Computed values

| Formula | Case | Theory | Remark | Isotropic hyperfine constant a(²⁹Si) [MHz] | Axial component b of the ²⁹Si hyperfine tensor (A∥ = a + 2b) [MHz] |
|---|---|---|---|---|---|
| 4H-silicon carbide | complex formed by H in an interstitial position and a Ga substitutional on Si, 4H polytype, charge -1, spin 1/2, on the quasi-cubic site of Si, about Cs symmetry, nucleus: Si with 4 C at 1.85 to 1.90 Å, 3.9 Å from the atom with the most spin, mean of 2 alike | hybrid DFT (HSE06) | this charge is never the stable one; the isotropic part lacks core polarization | -32.8 | -4.03 |